First-principles data

Compound & Symmetry & System & Theory & Result \\
\hline
Lu$_2$WO$_6$ & P2/c & - & r2SCAN & shortest W–O distance 1.84 Å; shortest Lu–O distance 2.19 Å \\
SrNi$_2$(PO$_4$)$_2$ & P$\bar{1}$ & (001) facet, Sr termination above 2 O, from the bulk band edges & r2SCAN+U & CBM depth below vacuum 1.1 eV \\
M-YTaO$_4$ & C2/c & interstitial oxygen & r2SCAN with HSE06 band edges & (+2/+1) double donor level above the valence band 0.55 eV; (+2/+1) double donor level below the conduction band 5.17 eV; (+1/0) donor level above the valence band 0.90 eV; donor ionization energy (+1/0) 4.82 eV; (0/-2) transition level above the valence band 2.79 eV; (0/-2) transition level below the conduction band 2.93 eV \\
Sr$_5$Nb$_5$O$_{17}$ & Pnnm & (100) facet, O (out of 5 O) termination above 4 O (out of 5 O) and O & r2SCAN & vacuum work function 3.4 eV \\